Computed values

marcasite-type OsSb2 (-2% uniaxial strain along [100]) was studied in DFT (r2SCAN), where its directionally averaged hole effective mass (harmonic mean) equals 0.430 m_e, its E_strained − E_unstrained equals 6.081 meV per atom and its uniaxial stress (+ tensile, − compressive) equals -4.451 GPa.

monoclinic CsH2PO4 (P2_1/m) (-0.75% biaxial strain in the (001) plane) was studied in DFT (PBE) (remark: doubtful), where its directionally averaged hole effective mass (harmonic mean) equals 5.668 m_e.

Within DFT (LDA), tetragonal lanthanum bismuth aluminum oxide LaBiAl2O6 (I-42m) (-0.75% uniaxial strain along [100]) (remark: doubtful) is found to have a directionally averaged hole effective mass (harmonic mean) of 1.394 m_e.

Within DFT (LDA), orthorhombic HfZrGe2O8 (Cmm2) is found to have a directionally averaged hole effective mass (harmonic mean) of 1.932 m_e.

rhombohedral HgMgSeTe (R3m) was studied in LAK, where its directionally averaged hole effective mass (harmonic mean) equals 0.168 m_e.

Cd2Zn8S8TeSe (Pm) was studied in DFT (PBE), where its directionally averaged hole effective mass (harmonic mean) equals 0.324 m_e.

tetragonal barium hafnium lead oxide Ba2HfPbO6 (P4/mmm) was studied in DFT (PBEsol) (remark: doubtful), where its directionally averaged hole effective mass (harmonic mean) equals 0.858 m_e.

Within DFT (PBEsol), monoclinic LaScSi2O7 (C2) (+2.4% biaxial strain in the (010) plane) is found to have a directionally averaged hole effective mass (harmonic mean) of 2.277 m_e.